| Formula | Symmetry | Theory | Remark | Formation energy referenced to the Ibam phases of Na2BeS2 and Li2BeS2 [meV/atom] |
|---|---|---|---|---|
| monoclinic ordered Na0.5Li1.5BeS2 | #8 | r²SCAN+D3(BJ) | doubtful: it includes the strain energy of another functional's geometry | 16.41 |